First-principles data

We ran GGA-PBE on CoAu (P4/mmm) and found that its magnetic moment is 0.9 μB/atom.
We ran LAK on RuCo2 (P-3m1) (remark: not the ground state) and found that its magnetic moment is 1.6 μB/atom.
We ran SCAN on IrRhPt2O8 (Immm) and found that its magnetic moment is 0.1 μB/atom.
When a (001) film of Co2CuAl (about 8 Å thick (on the ordered crystal's own axes), with Zn for the outermost Al) is calculated with r²SCAN, the magnetic moment is 0.8 μB/atom.
We ran revPBE on a (110)-oriented slab of CoTi (thickness ~8 Å, Pt replacing the outermost Ti atoms) and found that its magnetic moment is 0.6 μB/atom.
When the (10-11) surface of CoAl4 (R-3m) (9.8 Å film) is calculated with GGA-PBE, the magnetic moment is 0.1 μB/atom.
When PdIrCo₆ (Pmm2, orthorhombic) is calculated with GGA-PBE, the magnetic moment is 1.3 μB/atom.
We ran GGA-PBE on TiMn₂B₆ (R3̄m, rhombohedral) and found that its magnetic moment is 0.4 μB/atom.
We ran r²SCAN on FeNiSi (Cmcm, orthorhombic) (remark: not the ground state) and found that its magnetic moment is 0.8 μB/atom.
We ran AM05+U on Sr2MnSnO6 (P-3m1) and found that its magnetic moment is 0.3 μB/atom.
We ran GGA-PBE on the (11-20) surface of CoPd (R-3m) (9.2 Å film) and found that its magnetic moment is 1.1 μB/atom.
We ran GGA-PBEsol on Ba₂ZrMnO₆ (P4/mmm, tetragonal) (remark: not the ground state) and found that its magnetic moment is 0.3 μB/atom.